| compound | space group | system | functional | result |
|---|---|---|---|---|
| ordered Mg0.5Zn0.5Se | P3m1 | - | PBEsol | second-order elastic constant C13 37.09 GPa; second-order elastic constant C33 96.60 GPa; second-order elastic constant C44 15.46 GPa; Hill-averaged Poisson ratio 0.344; polycrystalline P-wave velocity 4.364 km s⁻¹; vt (polycrystal) 2.128 km s⁻¹ |
| PdNi5 | Cmmm | - | r2SCAN+rVV10 | density of states within about 0.2 eV of the Fermi energy 1.240 states/eV per atom; spin polarization near the Fermi level -76.72 %; maximum local spin moment 0.838 Bohr magnetons |
| MgAg2Sn | P4/mmm | - | PBEsol | bulk modulus K 80 GPa |
| GaZn2Ge | R3m | in the unit cell of GaAl2Ge | r2SCAN+SOC | density of states within about 0.2 eV of the Fermi energy 0.383 states/eV per atom; Fermi-surface average of vF 10.94 10⁵ m/s |
| TaNbNi | Fmmm | - | HSE06 | density of states within about 0.2 eV of the Fermi energy 0.813 states/eV per atom |
| In4N3Sb | Pmm2 | - | LDA | atomic volume 18.8 A^3/atom |
| Ca3PBr3 | Pm-3m | uniaxially strained by -1.5% along [001], zero transverse strain | PBEsol | computed Eg 1.45 eV |
| alpha-Sn | Fd-3m | +1.6% uniaxial strain along [001], other dimensions held | r2SCAN | density of states within about 0.2 eV of the Fermi energy 0.036 states/eV per atom; strain energy 1.844 meV atom⁻¹; uniaxial stress (+ tensile, − compressive) 1.035 GPa |